Computed values

When chalcopyrite CuGaSe2 (+1.5% biaxial strain in the (001) plane) is calculated with GGA-PBE, the energy relative to the unstrained cell is 2.370 meV/atom and the mean in-plane stress, positive in tension is 1.111 GPa.
We ran MACE-MPA-0 (machine-learned potential) on epsilon-Ti2N [P42/mnm] (+1.5% uniaxial strain along [100]) and found that its energy relative to the unstrained cell is 1.771 meV/atom and its uniaxial stress, positive in tension is 3.030 GPa.
We ran GGA-PBE on GeSiC2 [No. 156] (-1% biaxial strain in the (0001) plane) and found that its energy relative to the unstrained cell is 3.830 meV/atom and its mean in-plane stress, positive in tension is -5.423 GPa.
When W3MoS7Se [No. 156] (+2% biaxial strain in the (0001) plane, other dimensions held) is calculated with GFN1-xTB (tight binding), the energy relative to the unstrained cell is 9.376 meV/atom and the mean in-plane stress, positive in tension is 4.157 GPa.